First-principles data

According to r²SCAN+rVV10 with HSE06 band edges, orthorhombic Pb$_3$O$_4$(110) covered by rhombohedral KErS$_2$(0001) (remark: 4f levels left out) has a valence band discontinuity ΔE$_v$ (positive if higher in KErS$_2$) of 1.45 eV and a conduction band discontinuity ΔE$_c$ (positive if higher in KErS$_2$) of 2.91 eV.
At the r²SCAN+rVV10 with HSE06 band edges level, rhombohedral Al$_2$O$_3$(0001) covered by rhombohedral KTbS$_2$(0001) (remark: 4f levels left out) shows a valence band discontinuity ΔE$_v$ (positive if higher in KTbS$_2$) of 2.65 eV and a conduction band discontinuity ΔE$_c$ (positive if higher in KTbS$_2$) of -2.40 eV.
According to r²SCAN+rVV10 with HSE06 band edges, monoclinic As$_2$Te$_3$(201) covered by tetragonal AlInAs$_2$(100) [zincblende (110)] has a valence band discontinuity ΔE$_v$ (positive if higher in AlInAs$_2$) of -0.373 eV and a conduction band discontinuity ΔE$_c$ (positive if higher in AlInAs$_2$) of 0.360 eV.
At the r²SCAN+rVV10 with HSE06 band edges level, tetragonal AlInAs$_2$(001) [zincblende (100)] covered by tetragonal LaOF(001), coincidence cell 3 shows a valence band discontinuity ΔE$_v$ (positive if higher in LaOF) of -2.85 eV and a conduction band discontinuity ΔE$_c$ (positive if higher in LaOF) of 2.14 eV.
At the r²SCAN+rVV10 with HSE06 band edges level, tetragonal Ga$_2$AsP(100) [zincblende (110)] covered by cubic BaSe(100) shows a valence band discontinuity ΔE$_v$ (positive if higher in BaSe) of -0.858 eV and a conduction band discontinuity ΔE$_c$ (positive if higher in BaSe) of 0.0494 eV.
According to r²SCAN+rVV10 with HSE06 band edges, trigonal CaZn$_2$P$_2$(0001) covered by trigonal Hf$_2$N$_2$S(0001) has a valence band discontinuity ΔE$_v$ (positive if higher in Hf$_2$N$_2$S) of -0.934 eV and a conduction band discontinuity ΔE$_c$ (positive if higher in Hf$_2$N$_2$S) of -0.681 eV.
At the r²SCAN+rVV10 with HSE06 band edges level, cubic CaSe(100) covered by tetragonal ThOSe(001) shows a valence band discontinuity ΔE$_v$ (positive if higher in ThOSe) of 0.0209 eV and a conduction band discontinuity ΔE$_c$ (positive if higher in ThOSe) of -1.51 eV.
At the r²SCAN+rVV10 with HSE06 band edges level, tetragonal CuInSe$_2$(110) covered by tetragonal Pb$_2$ZrTiO$_6$(100) [perovskite (110)] shows a valence band discontinuity ΔE$_v$ (positive if higher in Pb$_2$ZrTiO$_6$) of -2.01 eV.
At the r²SCAN+rVV10 with HSE06 band edges level, tetragonal AlInP$_2$(100) [zincblende (110)] covered by perovskite LaRhO$_3$(001) shows a valence band discontinuity ΔE$_v$ (positive if higher in LaRhO$_3$) of -0.836 eV and a conduction band discontinuity ΔE$_c$ (positive if higher in LaRhO$_3$) of -0.876 eV.
At the r²SCAN+rVV10 with HSE06 band edges level, skutterudite CoSb$_3$(110) covered by cubic InSb(110) shows a valence band discontinuity ΔE$_v$ (positive if higher in InSb) of -0.0600 eV and a conduction band discontinuity ΔE$_c$ (positive if higher in InSb) of -0.765 eV.
At the r²SCAN+rVV10 with HSE06 band edges level, monoclinic MgMoO$_4$(110) covered by rhombohedral RbErO$_2$(10$\bar{1}$1) (remark: 4f levels left out) shows a valence band discontinuity ΔE$_v$ (positive if higher in RbErO$_2$) of 0.877 eV and a conduction band discontinuity ΔE$_c$ (positive if higher in RbErO$_2$) of 0.851 eV.
At the r²SCAN+rVV10 with HSE06 band edges level, cubic SrO(100) covered by tetragonal Ba$_2$OTe(001) shows a valence band discontinuity ΔE$_v$ (positive if higher in Ba$_2$OTe) of 0.995 eV and a conduction band discontinuity ΔE$_c$ (positive if higher in Ba$_2$OTe) of -1.36 eV.
At the r²SCAN+rVV10 with HSE06 band edges level, hexagonal ZnO(11$\bar{2}$0) covered by cubic FeS$_2$(100) shows a valence band discontinuity ΔE$_v$ (positive if higher in FeS$_2$) of 0.852 eV and a conduction band discontinuity ΔE$_c$ (positive if higher in FeS$_2$) of 0.570 eV.
At the r²SCAN+rVV10 with HSE06 band edges level, cubic BaSnO$_3$(100) covered by tetragonal ScPO$_4$(110) shows a valence band discontinuity ΔE$_v$ (positive if higher in ScPO$_4$) of -0.918 eV and a conduction band discontinuity ΔE$_c$ (positive if higher in ScPO$_4$) of 3.21 eV.
At the r²SCAN+rVV10 with HSE06 band edges level, Pm-3m BaZrO3(110) on R-3m NaInSe2(10-14) shows a valence band discontinuity ΔE$_v$ (positive if higher in BaZrO$_3$) of -2.03 eV and a conduction band discontinuity ΔE$_c$ (positive if higher in BaZrO$_3$) of 0.867 eV.
At the r²SCAN+rVV10 with HSE06 band edges level, rhombohedral KYS$_2$(10$\bar{1}$4) covered by rhombohedral KPrS$_2$(10$\bar{1}$4) (remark: 4f levels left out) shows a valence band discontinuity ΔE$_v$ (positive if higher in KPrS$_2$) of -0.0426 eV and a conduction band discontinuity ΔE$_c$ (positive if higher in KPrS$_2$) of -0.218 eV.